DFT results

compound & system & method & remark & result \\
\hline
bare Mo(110) & reaction Mo(MeCp)(CO)2(NO) → O* + C8H7MoNO2* (Mo(MeCp)(CO)2(NO) = dicarbonyl(methylcyclopentadienyl)(nitrosyl)molybdenum) at a full inhibitor layer of acetylacetone (enol) (bound by Hacac → C5H7O2* + ½ H2; 3.3 per nm²), less one molecule per cell,, 1.54 nm² cell & rev-vdW-DF2//r2SCAN+rVV10 & not checked against measurements; a spectator ligand has slipped on or left its metal & reaction energy with the products still adsorbed, referenced to the separated reactants -3.59 eV \\
the reaction SiSiSi* → Si2* + Si* on Ru(10-15) & - & rev-vdW-DF2 & not checked against measurements; an adsorbate's atoms are at most weakly bonded to each other & energy of reaction with all species adsorbed separately -0.20 eV \\
reaction SiN(CH3)2* + H* → HN(CH3)2* + Si* on Mo/Si-terminated tetragonal MoSi2(110) & - & r2SCAN+rVV10//rev-vdW-DF2 & not checked against measurements & energy of reaction with all species adsorbed separately -0.37 eV \\
CCHCHCHCO* → CCHCHCHC* + O* on Rh(111) & - & rev-vdW-DF2 & not checked against measurements & energy of reaction with all species adsorbed separately -0.28 eV \\
Al(N(CH$_3$)$_2$)2(Me-amd)* → Al(N(CH$_3$)$_2$)2* + Me-amd* on the Al/Ni-terminated NiAl(110) surface & Me-amd: N,N'-dimethylacetamidinate & optB88-vdW//rev-vdW-DF2 & this method puts whole depositions too far uphill & energy of reaction with all species adsorbed separately 0.13 eV \\
Co(0001): H$_2$* → 2 H* & - & r2SCAN+rVV10//rev-vdW-DF2 & not checked against measurements & energy of reaction with all species adsorbed separately -0.94 eV \\
a-SiO$_2$ with an OH site density of 4.1 sites/nm² & reaction O-H* + HfCp2Cl2 → O-Hf(C5H5)Cl2* + CpH (HfCp2Cl2 = dichlorobis(cyclopentadienyl)hafnium) at a full inhibitor layer of acetic acid (bound by AcOH + OH* → C2H3O2* + H2O; 3.4 per nm²), 1.45 nm² cell & rev-vdW-DF2//r2SCAN+rVV10 & not checked against measurements; one patch of a glass that a learned potential made; the slab has a lower form & E(separated products) − E(separated reactants) -0.14 eV \\
I atom transfer from adsorbed SiBrI to the Si-terminated (112) surface of tetragonal WSi$_2$, leaving SiBr* & - & rev-vdW-DF2 & not checked against measurements & energy of reaction with all species adsorbed separately -0.29 eV \\
amorphous SiBCN with 8% H (modelled as Si28B24N54C8H10) & reaction Si-N + H2 → Si-H + H-N of one molecule with one Si-N bond, at one 1.86 Å bond picked for a low transition state, with the attacked Si bonded to 3 N and 1 C, and the leaving N to 3 Si at angles of 107° and 119° to the bond & r2SCAN+rVV10 & this method missed its lab check on reaction energies; the glass is a bond-switching model; this glass's gap and easiest reactions may be those of defects & reaction energy relative to the gas-phase molecule and the pristine glass (negative = exothermic) -0.71 eV \\
SiH* → H* + Si* on Ir(211) & - & r2SCAN+rVV10//rev-vdW-DF2 & not checked against measurements & energy of reaction with all species adsorbed separately -0.36 eV \\
clean TiN(100) surface & reaction MoO2Cl2 → MoO2Cl* + Cl* at a full inhibitor layer of HCOOH (bound by HCOOH → CHO2* + ½ H2; 5.6 per nm²), less one molecule per cell,, 1.78 nm² cell & r2SCAN+rVV10 & not checked against measurements & reaction energy with the products still adsorbed, referenced to the separated reactants -2.25 eV \\
amorphous Si$_3$N$_4$ with surface densities of 4.3 NH$_2$ and 4.3 NH per nm² & reaction N-H* + LaCp3 → N-La(C5H5)2* + CpH (LaCp3 = tris(cyclopentadienyl)lanthanum), 1.16 nm² cell & r2SCAN+rVV10 & not checked against measurements; its edge-sharing tetrahedra may be unusually reactive; one patch of a glass that a learned potential made; the slab has a lower form & reaction energy with the products still adsorbed, referenced to the separated reactants -0.79 eV; E(separated products) − E(separated reactants) -0.22 eV; desorption energy E$_{des}$ of the gas-phase product 0.58 eV \\
CH$_3$N(CH$_3$)CH$_2$CH$_2$NCH$_3$_ads → CH$_3$N(CH$_3$)CH$_2$CHNCH$_3$_ads + H_ads on silicon-terminated CoSi$_2$(111) & - & r2SCAN+rVV10//rev-vdW-DF2 & not checked against measurements & energy of reaction with all species adsorbed separately 0.09 eV \\
non-crystalline silicon oxycarbide containing 9 atom % C but no H (simulation cell Si$_{42}$C$_{10}$O$_{64}$) & reaction Si-O + NH3 → Si-NH2 + H-O of one molecule with one Si-O bond, at one 1.67 Å bond picked for a low transition state, with the attacked Si bonded to 4 O, and the leaving O to 2 Si at an angle of 158° to the bond & r2SCAN+rVV10 & this method missed its lab check on reaction energies; the glass is a bond-switching model & reaction energy relative to the gas-phase molecule and the pristine glass (negative = exothermic) -0.73 eV \\
SiH$_3$Cl* → SiH$_2$Cl* + H* on W(110) & - & RPBE//rev-vdW-DF2 & not checked against measurements & energy of reaction with all species adsorbed separately -0.40 eV \\
bare (111) face of copper & reaction SiMe2(nOct)(NMe2) → C12H28NSi* + H* (by C-H scission; SiMe2(nOct)(NMe2) = (dimethylamino)dimethyl(octyl)silane), 1.48 nm² cell & optB88-vdW//r2SCAN+rVV10 & not checked against measurements & energy change from isolated reactants to adsorbed products, surface annealed -1.06 eV \\